orthorhombic ScPd2In3 (space group No. 26)
functional: DFT-r2SCAN
volume: 20 Å³ per atom

Mg6AuZn (space group I4/mmm)
functional: DFT-r2SCAN
nearest neighbours (Mg–Au): 2.81 Å
nearest neighbours (Mg–Zn): 2.81 Å
nearest neighbours (Mg–Mg): 3.12 Å

triclinic C28H18Eu2N4O16S2 (space group No. 2)
functional: r²SCAN+rVV10
volume: 10 Å³ per atom

monoclinic SrCa2SnTe4 (space group No. 10)
functional: DFT-r2SCAN
r2SCAN gap without the coupling: 2.00 eV